Q: What does r2SCAN on HSE06 geometries give for N on O's site next to N on O's site in rutile SnO2 (P42/mnm) (charge 0, spin 1, about C2h symmetry, nucleus: Sn with 6 O at 2.04 to 2.07 Å, 4.71 Å from the atom with the most spin, mean of 2 alike)?
A: The Voronoi atomic spin population ρ is -0.001 electrons.

Task: estimate the DFT-r2SCAN result for an O atom (bonded to 3 In and 1 Zn; 3.88 Å from the defect) at interstitial H (charge +1; as a hydroxyl; nearest metals Ga at 2.5 Å, In at 2.6 Å, Ga at 2.6 Å, In at 2.7 Å and In at 2.8 Å) in amorphous In-Ga-Zn oxide (In:Ga:Zn = 3:2:1) (remark: not checked against measurements; a learned potential made the glass; without the cell's charged background, about 0.2 eV higher per unit of positive charge; with the core hole its sign may differ).
Answer: initial-state O 1s core-level binding energy shift relative to the O average in the defect-free film -0.39 eV and O 1s BE shift (initial state only, same atom, defective minus pristine) 0.06 eV

Q: What does DD-PBE0 on HSE06 geometries give for Cl on O's site next to Y on Zr's site in monoclinic ZrO2 (P21/c) (charge +1, spin 1/2, on the O site with 3 Zr at a mean 2.09 Å, about C1 symmetry, nucleus: O with 3 Zr at 2.21 to 2.30 Å and 1 Cl at 2.37 Å, with the most spin) (remark: this charge is never the stable one)?
A: The isotropic ¹⁷O hyperfine constant A_iso is -45.4 MHz, the anisotropic ¹⁷O hyperfine coupling constant b (A∥ = a + 2b) is -116 MHz, the ¹⁷O NQCC is -12.6 MHz and the Voronoi atomic spin population ρ is 0.749 electrons.

Q: What does PBEsol ΔSCF on r2SCAN+rVV10 geometries give for an F atom (bonded to Ti, and to Ti of the surface; one of 4 alike) of intact adsorbed TiF4 on bare TiN(100) (coverage 0.86 per nm²) (remark: its lab check passed, but had no case like this)?
A: The BE(F 1s) relative to the Fermi edge with single-line experimental calibration is 685.20 eV.

Q: What does TASK on r2SCAN geometries give for P-4m2 GaAlAs2 with 3.4×10²⁰ Be atoms/cm³ occupying 3.12% of the Ga positions (non-SOC calculation, ordered alloy host at its undoped r2SCAN lattice constants, periodic neutral impurity array) (remark: not checked against measurements)?
A: The M_rms·V_cell for dopant scattering of holes (q = 0.48 Å⁻¹, states 0.17 eV from Ev) is 25 eV Å³.

Task: estimate the DD-r2SCAN result for S on O's site next to a vacancy of O in monoclinic HfO2 (P21/c) (on the O site with 3 Hf neighbours at a mean 2.08 Å and the O site with 3 Hf neighbours at a mean 2.08 Å, net spin 1 μB at charge +1 and 0 μB at charge 0, in a metastable form at charge 0).
Answer: transition level ε(+/0) measured from the VBM 4.99 eV and transition level ε(+/0) measured down from the CBM 1.59 eV

Q: What does dielectric-dependent r2SCAN hybrid on r2SCAN geometries give for Mn on B's site at the B core of the 30° Shockley partial in BP (F-43m) (Burgers vector 1/6⟨112⟩, line along ⟨110⟩, glide plane (111), core structure: glide set, with its core atoms paired along the line, one defect per 12.8 Å of line) (remark: the same calculation in r2SCAN missed its lab check in Si)?
A: The binding energy to the dislocation (positive = attractive) for a mid-gap Fermi level, charge state 0 at the core and -1 in the bulk is 1.85 eV.

Q: What does a mean-field microkinetic model on r2SCAN+rVV10//rev-vdW-DF2 (worse than guessing on published processes) give for thermal ALD of Ti5Si3 on Si/Ti-terminated Ti5Si3(0001) from Ti(N(CH3)2)2Cl2, then SiHCl3, then H2 (doses: 10 Pa for 2 s then 100 Pa for 10 s then 100 Pa for 10 s, with 5 s purges) (remark: this model missed its lab check; growth from the precursor alone may be false; the model has no sink for the precursor's carbon, so any that stays limits growth; some by-products' volatility is assumed; etching, with solid TiC favoured; that may be false, as this functional puts deposition too far uphill; the precursor alone deposits more if its residues can form a compound)?
A: The net areal density of Si atoms added per cycle at 400 °C is -2.3 atoms/nm² and the net areal density of Ti atoms added per cycle at 400 °C is -3.9 atoms/nm².

Q: What does harmonic transition-state theory on RPBE//rev-vdW-DF2 give for the surface reaction SiH4* → SiH3* + H* over NiSi(111) (Ni/Si termination) at an iPr-dad coverage of 0.6 per nm² (1.54 nm² cell, iPr-dad: 1,4-diisopropyl-1,4-diazabutadiene) (remark: the reactant is unbound in this method, so this means little)?
A: The log₁₀ of the forward rate constant kf (s⁻¹) at 200 °C is 7.7, the log₁₀ of the forward rate constant kf (s⁻¹) at 300 °C is 8.2 and the log₁₀ of the forward rate constant kf (s⁻¹) at 400 °C is 8.5.

Q: What does r2SCAN+rVV10//rev-vdW-DF2 give for HfBr4* + SiH3* → HfBr3* + SiH3Br* on the Si-terminated HfSi(210) surface, Miller indices referred to axes b < c < a (remark: the same calculation in rev-vdW-DF2 missed its lab check; close to its periodic image, so may depend on the cell's size; a lower minimum lies just before the saddle)?
A: The activation energy relative to the separately adsorbed reactants is 1.44 eV.

Q: What does ωB97X-D3(BJ) give for the product adduct in the gas-phase ligand-exchange reaction of Rh(CH3)3F3 with Al(CH3)3 to give Rh(CH3)4F2 and Al(CH3)2F (doublet state) (remark: a species has a lower, rearranged form)?
A: The entropy relative to the separated reactants at 298 K and 1 bar is -203.8 J/(mol K).

Task: estimate the DFT-HSE06 result for Ti_Ga in GaAs (gallium arsenide) (charge 0, spin 1/2, about D2d symmetry, nucleus: As with 3 Ga at 2.45 to 2.46 Å and 1 Ti at 2.51 Å, 2.51 Å from the atom with the most spin, mean of 4 alike) (remark: the isotropic part lacks core polarization; in a test radical the isotropic part was over 25% off the all-electron value).
Answer: ⁷⁵As hyperfine principal component A1 (ordered by increasing magnitude) -40.8 MHz, ⁷⁵As hyperfine principal component A2 (ordered by magnitude) -43.8 MHz and ⁷⁵As A-tensor principal value A3 (ordered by increasing magnitude) -57.8 MHz

Q: What does DFT-PBEsol give for perovskite SrZrO3:Mg,Nb (1 Mg_Zr + 2 Nb_Zr per 8 f.u.) (most stable configuration found, fully relaxed (zero stress), space group P-1, a ≤ b ≤ c in pseudocubic setting, single domain, clamped, 0 K) (remark: the same calculation in r2SCAN+rVV10 missed its lab check)?
A: The ⟨εs⟩ is 47.1, the static k-value in the a direction is 49.3, the εb(0) is 48.8 and the zero-frequency relative permittivity for E ∥ c is 43.1.

Q: What does HSE06 on r2SCAN geometries give for an In atom (bonded to 6 O at 2.10 to 2.30 Å) in In-Ga-Zn oxide (amorphous, 2:1:3 metal atomic ratio) (quenched sample no. 3, free of defects) (remark: such values missed their lab check, which had only other elements; a learned potential made the glass)?
A: The ¹¹⁵In quadrupolar coupling constant C_Q is -150 MHz.

Task: estimate the PBEsol on rescaled r2SCAN geometries result for the bound vacancy–fluorine pair in Zr (zirconium) (P63/mmc) (F coordinated by 5 Zr, vacancy formation energy included, F from HF releasing H2) (remark: not checked against measurements).
Answer: heat of solution without zero-point correction 0.66 eV and solution energy including r2SCAN zero-point energy 0.60 eV

Task: estimate the rev-vdW-DF2//r2SCAN+rVV10 result for the etch reaction CaF2(s) + CO(g) → CaF2(CO)(g) of crystalline CaF2 (Fm-3m) (remark: only r2SCAN+rVV10 has a lab check's verdict).
Answer: energy of the overall reaction per atom removed 3.77 eV